Formula  Space group  Functional  Bulk modulus [GPa]
BTeZr2  P63/mmc  r2SCAN  122
RbAgO2  Cmcm  r2SCAN  32
pyrite-type RuS2  Pa-3  r2SCAN  183
Ag3Te3Y  R-3  r2SCAN+rVV10  43
LaNi9Si2  I41/amd  r2SCAN  179
In2OY4  P21/m  r2SCAN+rVV10  60
PbPd5Sb  P4/mmm  r2SCAN  139
Cr3O8P2  P21/c  r2SCAN+U+rVV10  107
BaCuSiSr  R3m  r2SCAN  20
CrPt2  Cmmm  r2SCAN  220
MgSTeZn  R3m  r2SCAN+rVV10  54
Cd2Pt3  P4/m  r2SCAN  176
Hf2MoTl  P4/mmm  r2SCAN  132
Y3In5S12  P21/m  r2SCAN  64
Fe2Hf3Si3  Cmcm  r2SCAN+rVV10  162
HfPd2  I4/mmm  r2SCAN  172